Computed values

[DFT (r2SCAN)] rhombohedral TaSi3C4 in R3m: DOS within ~0.2 eV of EF = 0.308 states/eV per atom
[MACE-MPA-0+D3(BJ) (machine-learned potential)] triclinic C2H8Cl2N4O2Zn in P-1: formation energy per atom = -0.82 eV atom⁻¹
[hybrid DFT (HSE06)] hexagonal ordered HfTe0.5Se0.5 in P-6m2 (remark: doubtful: it includes the strain energy of another functional's geometry): formation energy per atom = -0.96 eV atom⁻¹
[DFT (PBEsol)] tetragonal Ta2Ru4CoNi in P4/mmm: DOS within ~0.2 eV of EF = 1.015 states/eV per atom
[EAM (force field)] orthorhombic Co4AgCu in Amm2 (remark: without LO-TO splitting): top zone-centre optical mode = 281 cm^-1
[DFT (r2SCAN)] BaCd2 in P6/mmm (remark: doubtful: it relaxed to a cell whose proportions differ from the given one's by over 8%): formation energy per atom = -0.37 eV atom⁻¹
[DFT (r2SCAN)] ZrV2C in Cmcm, on the lattice of TaV2C: DOS within ~0.2 eV of EF = 0.670 states/eV per atom
[DFT (r2SCAN)] Au5Al3 in Cmmm: formation energy per atom = -0.24 eV atom⁻¹
[DFT (PBEsol)] MgTi3N in Pm-3m: K0 = 150 GPa
[MEAM (force field)] tetragonal MnFe2Ni in P4/mmm: stiffness matrix element C44 = 69.77 GPa, Poisson's ratio νH in the Hill approximation = 0.356, longitudinal wave velocity of the polycrystalline aggregate = 5.397 km s⁻¹, polycrystalline transverse sound velocity = 2.549 km s⁻¹, ΘD (elastic) = 375.1 K
[AM05] tetragonal MgIr2Sn2 in P4/nmm: formation energy per atom = -0.09 eV atom⁻¹
[AM05] rhombohedral LiOsP2O6 in R3m (remark: doubtful: the smearing may have much effect on the result): magnetization M = 0.28 μB/atom